Calculated properties

the (100) TiIrO4 surface (Cmmm, orthorhombic) (t_film = 6.4 Å) was studied in DFT (PBE) (remark: doubtful: it includes the strain energy of another functional's geometry), where its surface formation energy equals 1.1 J m⁻². the (001) NaBiO2 surface (C2/c, monoclinic) (t_film = 4.8 Å) was studied in DFT (PBEsol) (remark: doubtful: it includes the strain energy of another functional's geometry), where its surface formation energy equals 0.4 J m⁻². The (100) surface of SrCu2Sb2 (P4/nmm) (9.1 Å film) was studied in PET-OMAD-S (machine-learned potential), where its surface formation energy equals 0.6 J m⁻². The (110) surface of fluorite-type SrCl2 (Fm-3m) (7.3 Å film) was studied in r2SCAN meta-GGA, where its surface formation energy equals 0.4 J m⁻². The (11-20) surface of AuGaPAs (R3m) (3.9 Å film) was studied in DFT (PBEsol) (remark: doubtful: it includes the strain energy of another functional's geometry), where its surface formation energy equals 0.6 J m⁻². the (001) RuNi2Cu2 surface (C2/m, monoclinic) (t_film = 12.2 Å) was studied in DFT (PBEsol), where its surface formation energy equals 2.1 J m⁻². Within DFT (PBEsol), the (11-20) BaNa2S2 surface (P-3m1, trigonal) (t_film = 6.8 Å) is found to have a surface formation energy of 0.6 J m⁻². When Ni (Fm-3m) is measured, the mean surface energy is 1.94 J/m² (at melting point, in vacuum, zero creep). Within DFT (PBE), the (0001) hexagonal close-packed Ni surface (t_film = 6.1 Å) is found to have a surface formation energy of 1.9 J m⁻².